{"formula": "(011̄2)-oriented TiSnS₂ surface", "sg": "R3̄m", "xc": "r2SCAN", "work function Φ [eV]": 4.57}
{"formula": "(011)-oriented Ba₂₄Sr₁₁LuO₃₆ surface", "sg": "Pmmm", "xc": "r2SCAN", "work function Φ [eV]": 1.89}
{"formula": "(101̄3)-oriented Mn₂Fe₃Al₄ surface", "sg": "P3̄m1", "xc": "r2SCAN", "work function Φ [eV]": 4.64}
{"formula": "(011̄1)-oriented Rh₂GaGe₂ surface", "sg": "P3̄m1", "xc": "r2SCAN", "work function Φ [eV]": 4.59}
{"formula": "UAl2Ge", "sg": "P4/mmm", "case": "(113) surface", "xc": "r2SCAN", "work function Φ [eV]": 3.32}
{"formula": "(101̄2)-oriented ZrCuGa surface", "sg": "P6₃/mmc", "xc": "r2SCAN", "work function Φ [eV]": 3.92}
{"formula": "(023)-oriented Hf₄GaN₂ surface", "sg": "Cmcm", "xc": "PBEsol", "work function Φ [eV]": 3.59}
{"formula": "(112)-oriented Pt₃Ge surface", "sg": "I4/mcm", "xc": "r2SCAN", "work function Φ [eV]": 5.09}
{"formula": "(010)-oriented LaTiBi₃ surface", "sg": "Pbcm", "xc": "r2SCAN+rVV10", "work function Φ [eV]": 4.12}
{"formula": "(101)-oriented SrInBi₂ surface", "sg": "P4/nmm", "xc": "r2SCAN+rVV10", "work function Φ [eV]": 3.86}
{"formula": "(101̄2)-oriented ZrTi₂ surface", "sg": "P6/mmm", "xc": "LDA", "work function Φ [eV]": 3.90}
{"formula": "(102)-oriented GdZrCu₄Si₄ surface", "sg": "P4/mmm", "xc": "r2SCAN", "work function Φ [eV]": 3.62}
{"formula": "HoCd", "sg": "Pm-3m", "case": "(210) surface", "xc": "r2SCAN", "work function Φ [eV]": 3.48}
{"formula": "Sr2ZnSi3", "sg": "Fmmm", "case": "(111) surface", "xc": "r2SCAN", "work function Φ [eV]": 3.63}
{"formula": "(0001)-oriented Ta₂Cr₂C₃ surface", "sg": "R3̄m", "xc": "r2SCAN", "work function Φ [eV]": 4.08}
{"formula": "(203)-oriented Zr₆Ni₂N surface", "sg": "C2/m", "case": "no spin", "xc": "PBEsol", "work function Φ [eV]": 3.93}
{"formula": "(010)-oriented Ti₃Tc surface", "sg": "Immm", "xc": "r2SCAN", "work function Φ [eV]": 4.48}
{"formula": "(411)-oriented NbPt₈ surface", "sg": "I4/mmm", "xc": "r2SCAN", "work function Φ [eV]": 5.28}
{"formula": "(100)-oriented Ca₅Bi₃O surface", "sg": "I4/mcm", "xc": "r2SCAN", "work function Φ [eV]": 2.62}
{"formula": "MnFeGa2", "sg": "P4/mmm", "case": "(110) surface", "xc": "r2SCAN", "work function Φ [eV]": 4.07}
{"formula": "Ti5Hg3", "sg": "P4/mmm", "case": "(102) surface", "xc": "r2SCAN", "work function Φ [eV]": 3.88}
{"formula": "L10 PdZn", "sg": "P4/mmm", "case": "(110) surface", "xc": "r2SCAN", "work function Φ [eV]": 4.40}
{"formula": "(041)-oriented ScMg₂Pt surface", "sg": "Cmcm", "xc": "r2SCAN", "work function Φ [eV]": 3.33}
{"formula": "(100)-oriented Sc₆MgRu₅ surface", "sg": "Immm", "xc": "r2SCAN", "work function Φ [eV]": 3.98}